Computed values

r2SCAN predicts that Cr$_6$GaAs (R$\bar{3}$, No. 148) has an electrons per atom (filled shells, Cr 3d) of 5.0, a band centre from the Fermi level (filled shells, Cr 3d) of -2.53 eV, an electrons per atom (filled shells, Ga 4s) of 1.2, a band centre from the Fermi level (filled shells, Ga 4s) of -7.78 eV, an electrons per atom (filled shells, Ga 4p) of 2.8 and a band centre from the Fermi level (filled shells, Ga 4p) of -3.39 eV.
r2SCAN predicts that BaMgIr (P4/nmm, No. 129) has an electrons per atom (filled shells, Ba 5p) of 6.0, a band centre from the Fermi level (filled shells, Ba 5p) of -13.46 eV, an electrons per atom (filled shells, Ir 5d) of 8.9 and a band centre from the Fermi level (filled shells, Ir 5d) of -1.68 eV.
r2SCAN gives Tl$_3$Cr$_2$HfSe$_6$ (C2/m, No. 12) an electrons per atom (filled shells, Tl 6s) of 1.8, a band centre from the Fermi level (filled shells, Tl 6s) of -5.94 eV, an electrons per atom (filled shells, Tl 6p) of 1.0, an electrons per atom (filled shells, Cr 3d) of 4.7, a band centre from the Fermi level (filled shells, Cr 3d) of -2.81 eV and an electrons per atom (filled shells, Hf 5d) of 2.6.
r²SCAN+U predicts that Ca$_3$Fe$_3$SbSi$_2$O$_{14}$ (P321, No. 150) has an electrons per atom (filled shells, Si 3p) of 0.9, a band centre from the valence band top (filled shells, Si 3p) of -3.71 eV, an electrons per atom (filled shells, O 2p) of 5.2 and a band centre from the valence band top (filled shells, O 2p) of -2.25 eV.
r2SCAN predicts that ErMn$_2$Si$_2$ (I4/mmm, No. 139) has an electrons per atom (filled shells, Er 5d) of 2.3, a band centre from the Fermi level (filled shells, Er 5d) of -2.82 eV, an electrons per atom (filled shells, Mn 3d) of 5.9, a band centre from the Fermi level (filled shells, Mn 3d) of -2.15 eV, an electrons per atom (filled shells, Si 3p) of 3.1 and a band centre from the Fermi level (filled shells, Si 3p) of -3.40 eV.
r2SCAN gives ScZrCu$_4$Al$_2$ (P4/mmm, No. 123) an electrons per atom (filled shells, Sc 3d) of 2.1, a band centre from the Fermi level (filled shells, Sc 3d) of -2.42 eV, an electrons per atom (filled shells, Zr 4d) of 3.4, a band centre from the Fermi level (filled shells, Zr 4d) of -2.68 eV, an electrons per atom (filled shells, Cu 3d) of 9.7 and a band centre from the Fermi level (filled shells, Cu 3d) of -3.63 eV.
r2SCAN gives ScV$_6$Sn$_4$ (R$\bar{3}$m, No. 166) an electrons per atom (filled shells, Sc 3d) of 2.0, a band centre from the Fermi level (filled shells, Sc 3d) of -1.83 eV, an electrons per atom (filled shells, V 3d) of 4.0, a band centre from the Fermi level (filled shells, V 3d) of -1.55 eV, an electrons per atom (filled shells, Sn 5s) of 1.4 and a band centre from the Fermi level (filled shells, Sn 5s) of -8.11 eV.
r²SCAN+rVV10 gives Ag2MgCl5 (C2/m) an electrons per atom (filled shells, Ag 4d) of 9.7, a band centre from the Fermi level (filled shells, Ag 4d) of -2.98 eV, an electrons per atom (filled shells, Cl 3p) of 5.6 and a band centre from the Fermi level (filled shells, Cl 3p) of -2.77 eV.